Simulation summary

We ran GLLB-SC on rubidium hexafluoroarsenate (RbAsF6) [R-3] and found that its calculated bandgap is 8.90 eV.
When a 2D form of platinum disulfide (PtS2) is calculated with GGA-PBEsol, the in-plane ⟨Y_2D⟩ is 82.47 N/m.
We ran MACE-MPA-0 (machine-learned potential) on Cu1 Sn4 [Ccce] and found that its volume is 24.6 Å³/atom.
We ran GGA-PBEsol on Bi1 Hf2 K1 O6 [Amm2] (at 5 GPa) and found that its calculated minimum vertical band gap is 3.978 eV.